According to hybrid DFT (HSE06), a neutral Te-on-Cd antisite (site 1 of 2) in Cd4HgZnTe6 in R3 (24-atom cell, from the pure elements) has a defect formation energy of 2.5 eV.

According to PET-OMAD-S+D3(BJ) (machine-learned potential), the S_{Se}^{0} defect in Cd3S3SeZn in Amm2 (32-site supercell, all Δμ = 0 relative to the elemental phases) has a defect formation energy of -0.5 eV.

According to DFT-PBEsol, a neutral Ru-on-La antisite in SrLaRu2Ge2 in P4mm (24-atom cell, from the pure elements) has a defect formation energy of 4.0 eV.

According to r²SCAN+SOC, the V_{Pd}^{0} defect (4-fold site) in Al2Pd3Y in P6_3/mmc (36-site supercell, all Δμ = 0 relative to the elemental phases) (remark: doubtful: it includes the strain energy of another functional's geometry) has a defect formation energy of 2.2 eV.

According to DFT (r2SCAN), the Ba_{Sr}^{0} defect in Ag6BaSr2 in P6/mmm (27-site supercell, all Δμ = 0 relative to the elemental phases) has a defect formation energy of -0.1 eV.

According to DFT (LDA), the V_{Ta}^{0} defect (site 3 of 3) in C8NbTa6W in Immm (32-site supercell, all Δμ = 0 relative to the elemental phases) (remark: doubtful: it includes the strain energy of another functional's geometry) has a defect formation energy of 4.8 eV.

According to hybrid DFT (HSE06), the V_{O}^{0} defect (4-fold site) in La2O5Te2Zr2 in I4/mmm (33-site supercell, all Δμ = 0 relative to the elemental phases) (remark: doubtful: it includes the strain energy of another functional's geometry) has a defect formation energy of 6.5 eV.

At the hybrid DFT (HSE06) level, the V_{K}^{0} defect (3-fold site) in As4K7Nb in Pmn2_1 (24-site supercell, all Δμ = 0 relative to the elemental phases) (remark: doubtful: it includes the strain energy of another functional's geometry) shows a defect formation energy of 1.2 eV.